Computed values

According to LC-ωPBE-D3(BJ)/SMD//B3LYP-D4, Mo–O bond cleavage in MoO₂(OH)-OMoO₂OH (a cluster model of MoO₃) by H₃PO₄ in aqueous solution (2 additional explicit waters, etchant concentration 1 mol/L, via initial coordination of the entering group to the metal) (remark: this method missed its lab check; includes the metal's uptake of water; the metal may hold too few waters; forms with a further bridge, which can be much lower, were left out) has a Gibbs energy of the product complex relative to the separated reactants (25 °C) of -1.7 kJ/mol.

According to HSE06 on r2SCAN geometries, an O atom (bonded to 1 In, 1 Ga and 1 Zn; 3.85 Å from the defect) at interstitial H (charge -1; as H on metal; nearest metals In at 1.8 Å, In at 2.2 Å, Zn at 2.8 Å, In at 3.2 Å and Ga at 3.4 Å) in amorphous In-Ga-Zn-O (In:Ga:Zn = 3:2:1) (remark: such values missed their lab check; a learned potential made the glass; usually not the lowest form at this charge) has a quadrupole coupling C_Q of ¹⁷O of 3.91 MHz.

At the binary-encounter-Bethe (BEB) theory on G0W0 levels//ωB97X-D3(BJ) level, gaseous IrI4 (name: iridium tetraiodide) (remark: not checked against measurements) shows an electron-impact ionization rate coefficient (Maxwellian electrons, kT = 2 eV) of 1.9e-15 m³/s, an electron-impact ionization rate coefficient (Maxwellian electrons, kT = 3 eV) of 1.2e-14 m³/s, an electron-impact ionization rate coefficient (Maxwellian electrons, kT = 5 eV) of 6.5e-14 m³/s and an electron-impact ionization rate coefficient (Maxwellian electrons, kT = 10 eV) of 2.7e-13 m³/s.

At the DFT (r2SCAN) level, an unsupported 1.24-nm-thick nanosheet with (010) faces, made of orthorhombic TiSi₂ (titanium silicide) in Fddd, #70 (18-atomic-layer slab, a shortest and c longest, Si termination on both sides, each cut 0.72 Å above the next Ti plane, ordered H overlayer adsorbed on the top side at a coverage of 4.9 atoms nm⁻²) (remark: not checked against measurements) shows an adsorption energy per H atom (against ½ H2, negative if bound, without zero-point energy) of -0.40 eV.

According to ωB97M-V//ωB97X-D3(BJ), the gas-phase dissociative electron attachment e⁻ + Y(NH2)(OEt)2 → Y(OEt)2⁻ + NH2 (remark: not checked against measurements) has a thermochemical threshold energy at 0 K of 3.30 eV.

According to PBE0-D3(BJ)//ωB97X-D3(BJ), the gas-phase conversion of WO(NH₂)₂Cl₂ to WO(NH₂)₃Cl via protonolysis by NH₃ with release of HCl (remark: the same calculation in ωB97M-V missed its lab check on activation energies; the saddle lies below the separated products) has an activation enthalpy at 298 K (from separated reactants, singlet path) of 22.4 kJ/mol.

At the HSE06 ΔSCF on r2SCAN+rVV10 geometries level, an Al atom (in C4H13AlNO; bonded to H, O and N, and to 3 O of the surface) of the adsorbed product of the step O-AlH2(NEtMe2)* + H2O → O-AlH(OH)(NEtMe2)* + H2 (earlier: AlH3(NEtMe2) binds at O-H and loses H as H2) on hydroxylated α-Al2O3(0001), with 15.3 bridging OH per nm² (coverage 0.73 per nm²) (remark: its lab check passed, but had no case like this; its calibration, in a metal, may not carry over; the product may have lower forms) shows a core-level Al 2p3/2 binding energy (from the vacuum level of the adsorbate-free surface, calibrated to one measured line) of 77.31 eV.

At the DFT (r2SCAN) level, an O atom (bonded to 4 Zn; 2.82 Å from the defect) at interstitial H (charge -1; as a hydroxyl; nearest metals Zn at 2.3 Å, Zn at 2.4 Å, Zn at 2.4 Å, In at 2.7 Å and Zn at 2.8 Å) in amorphous InZnO_x (In/Zn = 1/3) (remark: such values missed their lab check; a learned potential made the glass; it may ionize in a larger cell; metals trap two of the electrons, and in HSE06 such forms are almost never as stable as charge +1; includes a lasting rearrangement of the glass) shows a quadrupole coupling C_Q of ¹⁷O of 1.13 MHz and a field-gradient asymmetry η of 0.56.

According to B3LYP-D4/C-PCM, the aqueous cleavage of the Ge-H bond of Ge(GeH3)3-H (a cluster model of germanium) by OH⁻ with N(CH3)4⁺ (3 further explicit waters, etchant at 1 mol/L, its parts already together, direct path with no adduct) (remark: this method missed its lab check; ωB97M-V's barriers for Ge and SiGe are far above those from measured etch rates) has a Gibbs energy rise at 25 °C (between the two points that set ωB97M-V's barrier) of 118.6 kJ/mol.

At the rev-vdW-DF2 level, AlH(CH3) adsorbed on Al/Sc-terminated Al3Sc(111) precovered with 2.5 (MeCp) per nm² (periodic surface cell of 2.03 square nanometres) (remark: the surface itself rearranges; may include a further rebuilding of the surface) shows a shortest bond from adsorbate Al to surface Sc of 2.68 Å, a shortest bond from adsorbate Al to surface Al of 2.73 Å, a shortest bond from adsorbate H to surface Sc of 2.00 Å, a Al-C bond length within the adsorbate of 1.98 Å, a C-H bond length within the adsorbate of 1.10 Å and a Al-H bond length within the adsorbate of 1.68 Å.

At the r2SCAN+rVV10 level, ZrCl4 adsorbed on α-quartz SiO2(0001) with 9.7 F per nm² (coverage 0.70 per nm², intact) shows a deformation energy of the surface of 0.05 eV, a deformation energy of the adsorbate of 0.10 eV, an interaction energy of the deformed adsorbate and surface of -0.64 eV, a nonlocal dispersion term of the adsorption energy of -0.30 eV, a zero-point energy change on adsorption of 0.01 eV and a highest harmonic wavenumber of the adsorbate of 414 cm-1.

At the r2SCAN+rVV10 level, a free-standing (111) film of 5 cation layers cut from non-polar orthorhombic (Pbcn) HfO2 (indexed on a 4.9 × 5.7 × 5.2 Å cell, at -1.5% biaxial strain, bare) (remark: not checked against measurements; it may have no barrier to the lower form; only metastable) shows a spacing between cation layers 1 and 2 (counted from the face with the higher vacuum level) of 3.197 Å, a spacing between cation layers 2 and 3 (counted from the face with the higher vacuum level) of 3.025 Å, a spacing between cation layers 3 and 4 (counted from the face with the higher vacuum level) of 2.944 Å and a spacing between cation layers 4 and 5 (counted from the face with the higher vacuum level) of 2.849 Å.